Formula  Symmetry  Case  Functional  Remark  Cleavage energy [J m⁻²]
MgPbBr4  P2/m  2D form, 1-layer-thick film  rVV10  -  0.23
SiAsS  P-1  2D form, N = 4 layers  MACE-MPA-0+D3(BJ) (machine-learned potential)  -  0.29
TiMo2S6  Cm  2D form, N = 2 layers  rVV10  -  0.49
TeAsCl  P3m1  2D form, N = 2 layers  rVV10  -  0.67
Ge4SSe3  Cmc21  2D form, 1-layer-thick film  rev-vdW-DF2  -  0.47
GaSF  R3m  2D form, 1-layer-thick film  r2SCAN+D3(BJ)  -  0.47
SbSe2  P-3m1  2D form, N = 2 layers  vdW-DF2  -  0.33
TiVSnS6  R3  2D form, N = 2 layers  rev-vdW-DF2  doubtful: the cells may differ in a second way, such as a distortion that only some of them made, so their differences needn't come from the stated change  0.36
VSe2  R3m  sheet, 2 layers  r2SCAN+D3(BJ)  -  0.46
titanium dichloride  C2/m  2D form, N = 2 layers  HSE06+D3  -  0.24
Ti2Sn3S6Se4  C2/m  2D form, 1-layer-thick film  rVV10  -  0.35
ZrSnS4  Cm  2D form, N = 2 layers  rVV10  -  0.36
Mo2SeS3  Pm  2D form, N = 3 layers  LDA  -  0.35
vanadium oxytrifluoride  P21/c  2D form, N = 2 layers  r2SCAN+D3(BJ)  -  0.23
PtS2Cl2  C2/m  2D form, 1-layer-thick film  HSE06+D3  -  0.20
Hf2TiSnS8  C2/m  2D form, N = 2 layers  rVV10  -  0.39
CaSn2S5  Pmmn  2D form, 1-layer-thick film  r2SCAN+rVV10  -  0.24
1T-tantalum carbosulfide  -  2D form, N = 3 layers  rVV10  -  0.49
NaTaBr6  C2/m  2D form, N = 2 layers  r2SCAN+D3(BJ)  -  0.22
Sn2PtSe6  P-31m  2D form, N = 2 layers  optB88-vdW  -  0.36
YPSe4  P-1  2D form, N = 2 layers  rVV10  -  0.35
CaMgSbI  R-3m  2D form, N = 2 layers  r2SCAN+D3(BJ)-ATM+SOC  -  0.15
ZrSeHI  R3m  2D form, N = 2 layers  r2SCAN+D3(BJ)  -  0.53
USeO5  P21/m  2D form, 1-layer-thick film  rVV10  -  0.51